Q: What does r²SCAN+rVV10 give for a (11-20)-oriented surface of BaNi2Ge in R-3m, rhombohedral (slab thickness = 4.1 Å) (remark: doubtful)?
A: The DOS near E_F (about ±0.2 eV) is 0.447 states/eV per atom.

Q: What does hybrid DFT (HSE06) give for InSn2Te3 in P-3m1, trigonal?
A: The DOS near E_F (about ±0.2 eV) is 0.330 states/eV per atom.

Task: estimate the SOGGA result for a (11-20)-oriented surface of La2BiS in R-3m, rhombohedral (slab thickness = 10.9 Å).
Answer: DOS near E_F (about ±0.2 eV) 0.478 states/eV per atom

Q: What does hybrid DFT (HSE06) give for a (11-20)-oriented surface of SrLaCu2Sb2 in P-3m1, trigonal (slab thickness = 6.6 Å)?
A: The DOS near E_F (about ±0.2 eV) is 0.387 states/eV per atom.

Q: What does hybrid DFT (HSE06) give for the (110) surface of Au4Sn2Bi3 in C2/m (7.9 Å film)?
A: The DOS near E_F (about ±0.2 eV) is 0.277 states/eV per atom.

Task: estimate the hybrid DFT (HSE06) result for a (100)-oriented surface of Ca2Pd6Sb in C2/m, monoclinic (slab thickness = 19.0 Å).
Answer: DOS near E_F (about ±0.2 eV) 0.357 states/eV per atom

Task: estimate the OFR2 result for Ni3Cu7 in C2/m, monoclinic.
Answer: DOS near E_F (about ±0.2 eV) 0.624 states/eV per atom

Q: What does DFT (r2SCAN) give for a (110)-oriented film of Sc3AuAl2 (thickness ~10 Å, Zn replacing the outermost Al atoms)?
A: The DOS near E_F (about ±0.2 eV) is 0.779 states/eV per atom.

Task: estimate the r²SCAN+D3(BJ)-ATM result for a (0001)-oriented surface of Pu2TaRh9 in P-3m1, trigonal (slab thickness = 13.6 Å).
Answer: DOS near E_F (about ±0.2 eV) 1.813 states/eV per atom

Task: estimate the DFT (r2SCAN) result for a (001)-oriented surface of Ti2BN in Cmcm, orthorhombic (slab thickness = 9.0 Å).
Answer: DOS near E_F (about ±0.2 eV) 0.418 states/eV per atom

Q: What does DFT (r2SCAN) give for a (001)-oriented surface of CaInF6 in Fm-3m, cubic (slab thickness = 4.3 Å)?
A: The DOS near E_F (about ±0.2 eV) is 2.568 states/eV per atom.

Task: estimate the WC result for the (0001) surface of ZrCu3 in P63/mmc (8.4 Å film).
Answer: DOS near E_F (about ±0.2 eV) 0.770 states/eV per atom

Task: estimate the DFT (PBEsol) result for Ir3RhCo4 in R3m, rhombohedral.
Answer: DOS near E_F (about ±0.2 eV) 1.179 states/eV per atom, spin polarisation near the Fermi level -32.19 % and highest spin moment of any atom 1.772 Bohr magnetons

Q: What does DFT (PBEsol) give for a (010)-oriented surface of Ni3AsS in Pmc2_1, orthorhombic (slab thickness = 12.9 Å)?
A: The DOS near E_F (about ±0.2 eV) is 0.734 states/eV per atom.

Q: What does DFT (PBEsol) give for the (010) surface of BaLa5Sb6 in C2/m (20.8 Å film) (remark: doubtful: the cells may differ in a second way, such as a distortion that only some of them made, so their differences needn't come from the stated change)?
A: The DOS near E_F (about ±0.2 eV) is 0.283 states/eV per atom.

Q: What does HSEsol give for a (110)-oriented surface of MgNi2Al in P4/mmm, tetragonal (slab thickness = 4.1 Å)?
A: The DOS near E_F (about ±0.2 eV) is 0.468 states/eV per atom.